First-principles data

h-boron nitride [P63/mmc], C–Mg complex (C_N–Mg_B), at the measured lattice, charge +1, spin 1/2, about Cs symmetry, nucleus: B with 3 N at 1.44 to 1.45 Å, 1.44 Å from the atom with the most spin, mean of 2 alike / hybrid DFT (HSE06) (remark: in a test radical the isotropic part was over 25% off the all-electron value) / smallest-magnitude ¹¹B A-tensor principal component: -1.91 MHz / principal ¹¹B hyperfine coupling constant with the second-largest absolute value: -10.9 MHz / principal ¹¹B hyperfine coupling constant with the largest absolute value: -14.0 MHz / core-polarization correction to the ¹¹B Fermi-contact hyperfine coupling: 0.17 MHz